First-principles data

Task: estimate the r2SCAN+U result for monoclinic Tl₂YNpCl₈ (P2/m).
Answer: magnetic moment 0.33 μB/atom

Task: estimate the DFT (r2SCAN) result for orthorhombic Ca₆SnGe₂ (Immm).
Answer: magnetic moment 0.20 μB/atom